Sn3BiTe4 in R-3m by HSE => density of states N(E) averaged over approximately E_F ± 0.4 eV 0.440 states/eV per atom
ScNi₄Cu in F4̄3m, No. 216, neutral Cu-on-Sc antisite defect, 24-atom cell by HSE12 => density of states N(E) averaged over approximately E_F ± 0.4 eV 0.536 states/eV per atom
BaRuIn₃ in R3̄m, No. 166, Ru-site Ir, 1 in 7 by HISS => density of states N(E) averaged over approximately E_F ± 0.4 eV 0.460 states/eV per atom
Sc3Rh4Ga in R-3m, neutral Ga vacancy, 32-atom cell by HSE03 => density of states N(E) averaged over approximately E_F ± 0.4 eV 0.253 states/eV per atom
La4RuGa2 in P1, neutral Ru-on-La antisite (site 4 of 8), 28-atom cell by r²SCAN (remark: doubtful: a reported test of magnetic order or of stability may not show what is said of it) => density of states N(E) averaged over approximately E_F ± 0.4 eV 0.789 states/eV per atom
Sc₃Ru₂Pt in P3̄m1, No. 164, Pt-site Ag, 1 in 6 by DFT-LDA => density of states N(E) averaged over approximately E_F ± 0.4 eV 0.424 states/eV per atom
ScPtAu in I4mm, neutral Au-on-Sc antisite, 27-atom cell by LDA+SOC => density of states N(E) averaged over approximately E_F ± 0.4 eV 0.459 states/eV per atom
VMoIr₆ in P6̄m2, No. 187, neutral Ir vacancy (site 2 of 2), 24-atom cell by r²SCAN => density of states N(E) averaged over approximately E_F ± 0.4 eV 0.550 states/eV per atom
LaYP₂ in R3̄m, No. 166 by WC => density of states N(E) averaged over approximately E_F ± 0.4 eV 0.155 states/eV per atom
Ti₄N₃ in I4/mmm, No. 139 by N12 => density of states N(E) averaged over approximately E_F ± 0.4 eV 0.567 states/eV per atom
HT-TiPtGe in Pnma, No. 62 by r²SCAN => density of states N(E) averaged over approximately E_F ± 0.4 eV 0.400 states/eV per atom
palladium ditelluride in P3̄m1, No. 164 by MS-PBEl => density of states N(E) averaged over approximately E_F ± 0.4 eV 0.447 states/eV per atom
Mn5Si3-type pentaniobium trisilicide, Si-site Pt, 16.7% Pt by GGA-PBEsol => density of states N(E) averaged over approximately E_F ± 0.4 eV 0.684 states/eV per atom
ZrTa₅Ir₂ in P4̄m2, No. 115 by BEEF-vdW => density of states N(E) averaged over approximately E_F ± 0.4 eV 0.580 states/eV per atom, enthalpy of mixing ΔH_mix from the Pm3̄n end members Zr₃Ir and Ta₃Ir 19.11 meV/atom
Sc3Ni4Ge4 in Immm by OFR2 => density of states N(E) averaged over approximately E_F ± 0.4 eV 0.541 states/eV per atom
Pd3NiGe4 in Pm by GGA-PBEsol => density of states N(E) averaged over approximately E_F ± 0.4 eV 0.298 states/eV per atom
Nb₃Mo₂ in I4/mmm, No. 139, neutral Mo vacancy, 25-atom cell by rev-vdW-DF2 => density of states N(E) averaged over approximately E_F ± 0.4 eV 0.877 states/eV per atom
TiNbAl6 in C2/m, neutral Al vacancy (next to 8 Al, 1 Nb and 3 Ti), 24-atom cell by WC => density of states N(E) averaged over approximately E_F ± 0.4 eV 0.491 states/eV per atom
ordered ZrS₁.₂₅Se₀.₂₅Te₀.₅ in Pm, No. 6 by DFT-LDA => density of states N(E) averaged over approximately E_F ± 0.4 eV 0.209 states/eV per atom
Sr5Au2Sn5 in C2/m, neutral Sr-on-Sn antisite (8-fold site), 36-atom cell by r²SCAN+SOC (remark: doubtful: a label or description may not fit the structure that was computed) => density of states N(E) averaged over approximately E_F ± 0.4 eV 0.447 states/eV per atom
ordered HfZrMo₀.₇₅W₀.₂₅Ir in P4̄3m, No. 215 by r²SCAN => density of states N(E) averaged over approximately E_F ± 0.4 eV 0.765 states/eV per atom, enthalpy of mixing ΔH_mix from the F4̄3m end members HfZrMoIr and HfZrWIr 0.211 meV/atom
Au₄Ag₇Sb in C2/m, No. 12 by r²SCAN => density of states N(E) averaged over approximately E_F ± 0.4 eV 0.247 states/eV per atom
C49 titanium disilicide by r²SCAN => density of states N(E) averaged over approximately E_F ± 0.4 eV 0.263 states/eV per atom
Zr₅Te₆ in P3̄m1, No. 164, Zr-site Sb (site 1 of 4), 1 in 15 by GGA-PBEsol => density of states N(E) averaged over approximately E_F ± 0.4 eV 0.657 states/eV per atom
Ba2GaAl4Si3 in P-4m2, neutral Al vacancy (site 3 of 3), 40-atom cell by r²SCAN+SOC => density of states N(E) averaged over approximately E_F ± 0.4 eV 0.278 states/eV per atom
Au2AgPd7Sn2 in Cm by r²SCAN => density of states N(E) averaged over approximately E_F ± 0.4 eV 0.398 states/eV per atom
In4N2PAs in P3m1, neutral In vacancy (next to 3 N), 32-atom cell by r²SCAN => density of states N(E) averaged over approximately E_F ± 0.4 eV 0.299 states/eV per atom
RuRhNiAl₃ in P4mm, No. 99 by DFT-LDA => density of states N(E) averaged over approximately E_F ± 0.4 eV 0.329 states/eV per atom
ZrTi₂TaN₄ in P2/m, No. 10, Ta-site Sb, 1 in 4 by r²SCAN => density of states N(E) averaged over approximately E_F ± 0.4 eV 0.390 states/eV per atom
TaWRu₆ in P4/mmm, No. 123, neutral W-on-Ru antisite defect (next to 8 Ru, 2 Ta and 2 W), 32-atom cell by HSE12 => density of states N(E) averaged over approximately E_F ± 0.4 eV 0.725 states/eV per atom
Mg2Fe3P in R-3m, neutral Mg-on-Fe antisite, 24-atom cell by DFT-LDA (remark: not the ground state) => density of states N(E) averaged over approximately E_F ± 0.4 eV 0.844 states/eV per atom, spin polarisation of the electronic states near the Fermi level -28.17 %, total magnetic moment per cell 15.91 μB, largest atomic spin magnetic moment 1.652 μB
Sr3GaO in Pm-3m, neutral Ga vacancy, 40-atom cell by r²SCAN => density of states N(E) averaged over approximately E_F ± 0.4 eV 0.552 states/eV per atom